Calculated properties

The etch step (*O)3SiF + H2O(g) → (*O)2SiF(OH) + *OH (H2O breaking the Si-O back bond; once the site has reacted with 1 HF) on α-quartz SiO2(0001), fully dehydroxylated, Si–O–Si bridged (cell area 1.44 nm²) was studied in HSE06-D3(BJ)//r2SCAN+rVV10 with a ωB97M-V cluster correction (remark: not checked against measurements), where its pre-reaction adsorption energy (negative = favorable) equals -0.27 eV and its product energy relative to the separated reactants equals 0.12 eV.
Within ωB97M-V//r2SCAN+rVV10, the etch step (*Ge)3Ge(OCH3) + HF(g) → (*Ge)2GeF(OCH3) + *GeH (HF breaking the Ge-Ge back bond) on Ge(111) with one H bonded to every outermost Ge atom (1.25 nm² supercell) (remark: not checked against measurements) is found to have a pre-reaction adsorption energy, negative for a bound state of -0.54 eV and a reaction energy relative to the separated reactants of 0.32 eV.